DFT results

## GeRuSi (F$\bar{4}$3m)
SevenNet-l3i5 (machine-learned potential) results
C11: 137.6 GPa
C12: 166.0 GPa
C44: -36.14 GPa

## LiMgAuSn (F$\bar{4}$3m), on the lattice of LiMgPdSn
PET-OMat-S (machine-learned potential) results
C11: 88.77 GPa
C12: 91.16 GPa
C44: 46.97 GPa

## Ba$_2$HfZrS$_6$ (P$\bar{3}$m1)
PET-MAD-S 1.6 (machine-learned potential) results
C11: 78.44 GPa
C12: 28.94 GPa
C13: 13.67 GPa
C33: 112.1 GPa
C44: -13.09 GPa

## AgCuAl (I4mm)
PET-OMAD-S (machine-learned potential) results
C11: 121.0 GPa
C12: 121.1 GPa
C13: 103.8 GPa
C33: 154.7 GPa
C44: 72.72 GPa

## KAl$_2$Ga (F$\bar{4}$3m), on the lattice of KIn2Ga
PBEsol results
C11: 23.26 GPa
C12: 8.08 GPa

## Ag (elemental silver) (Im$\bar{3}$m)
MACE-MPA-0 (machine-learned potential) results
C11: 76.22 GPa
C12: 81.27 GPa
C44: 56.65 GPa

## AgP3 (Pm-3m)
PET-OMat-S (machine-learned potential) results
remark: doubtful: the cell is unstable against strain in DFT
C11: 57.85 GPa
C12: 101.0 GPa
C44: -14.86 GPa

## Cd$_2$AsCl (R$\bar{3}$m)
MACE-MPA-0 (machine-learned potential) results
C11: 52.37 GPa
C12: 40.14 GPa
C13: 26.64 GPa
C33: 65.98 GPa
C44: -0.28 GPa

## Mn$_3$Fe$_2$Ni$_5$ (P4/mmm)
MEAM (force field) results
C11: 100.2 GPa
C12: 221.7 GPa
C13: 152.5 GPa
C33: 194.5 GPa
C44: 89.78 GPa

## Ru2FeSn (Fm-3m)
PBE results
C11: 280.4 GPa
C12: 151.2 GPa
C44: 101.9 GPa
Poisson's ratio from the Hill-averaged bulk and shear moduli: 0.309
isotropic aggregate V$_P$: 5.501 km/s
polycrystalline transverse sound velocity: 2.890 km/s

## Y4P2O3 (P-6m2)
SevenNet-0+D3(BJ) (machine-learned potential) results
C11: 156.4 GPa
C12: 79.68 GPa
C13: 75.63 GPa
C33: 181.4 GPa
C44: -12.62 GPa

## MgCd$_2$GeO$_4$ (P3m1)
MACE-MPA-0 (machine-learned potential) results
C11: 99.39 GPa
C12: 72.00 GPa
C13: 47.32 GPa
C33: 110.1 GPa
C44: 2.51 GPa

## GaSn$_2$ (Fm$\bar{3}$m), on the lattice of AgSn2
PBEsol results
C11: 71.60 GPa
C12: 58.62 GPa
C44: -8.15 GPa

## Li$_3$SbO$_4$ (lithium orthoantimonate) (P$\bar{4}$3m)
MACE-MPA-0+D3(BJ) (machine-learned potential) results
C11: 51.66 GPa
C12: 5.70 GPa
C44: -4.44 GPa

## CdS (cadmium sulphide) (P3$_2$21)
rev-vdW-DF2 results
remark: doubtful: the cell is unstable against strain in DFT
C11: 15.71 GPa
C12: -34.73 GPa
C13: -16.05 GPa
C33: 59.79 GPa
C44: 21.84 GPa

## Ba$_2$SiMnS$_6$ (P$\bar{3}$m1)
MACE-MPA-0 (machine-learned potential) results
C11: 86.65 GPa
C12: 36.70 GPa
C13: 24.89 GPa
C33: 92.87 GPa
C44: -3.07 GPa